Simulation summary

GGA-PBEsol predicts that the SrSbS₂I(010) surface (P2₁/m) (d_slab = 7.9 Å) has an ionization potential of 5.04 eV.

HISS+SOC predicts that BiSbSeTe₂ (R3̄m) (remark: doubtful: the gap is so narrow that the bands may be crossed or inverted) has a theoretical band gap of 0.10 eV.

HSE gives the GaAu₃Mg₄(110) surface (P4/mmm) (d_slab = 11.6 Å) a density of states within about 0.2 eV of the Fermi level of 0.284 states/eV per atom.

r²SCAN predicts that B substituting for C (site 3 of 3) in Si6C5Ge (C222) (1 in 20) has a theoretical gap between filled and empty levels of 0.000 eV.

GGA-PBEsol predicts that the (110) surface of RuB (I41md) (4.0 Å film) has a density of states within about 0.2 eV of the Fermi level of 0.652 states/eV per atom.

r²SCAN predicts that the RhHf₅Sb₂(100) surface (I4/mcm) (d_slab = 10.9 Å) has a density of states within about 0.2 eV of the Fermi level of 0.901 states/eV per atom.

GAM predicts that the AlGa₂As₃(101̄0) surface (P31m) (d_slab = 6.0 Å) (remark: doubtful: it includes the strain energy of another functional's geometry) has a surface energy of 0.52 J/m².

r2SCAN+rVV10 gives Co substituting for Ni (6-fold site) in La3Ni7Cu2 (C2/m) (1 in 21) (remark: doubtful: it includes the strain energy of another functional's geometry) a substitution energy of 0.71 eV.

LDA gives CaIn2SnO6 (R3) a theoretical widest gap near the Fermi level of 1.619 eV and a theoretical gap between filled and empty levels of 1.619 eV.

LDA gives Pd substituting for In in corundum-type In2O3 (R-3c) (1 in 12) (remark: doubtful: it includes the strain energy of another functional's geometry) a substitution energy of 3.97 eV.

r2SCAN+SOC gives MoW₇ (Im3̄m) a density of states within about 0.4 eV of the Fermi level of 0.417 states/eV per atom.

WC gives a neutral Ti antisite on the Cu site (TiCu) in AlCuTi₂ (Pmmm) (32-atom host supercell, chemical potentials taken from the elemental phases) (remark: doubtful: it includes the strain energy of another functional's geometry) a defect formation energy of 0.41 eV.